First-principles data

## AlGa₂S₆Sc in #146
LDA results
remark: without LO-TO splitting
highest optical phonon frequency at Γ: 380 1/cm

## MoNb₂O₈Zr in #25, under uniaxial strain of +1.5% in the [010] direction
MACE-MPA-0 (machine-learned potential) results
strain energy: 1.192 meV/atom
uniaxial stress σ (positive in tension): 2.289 GPa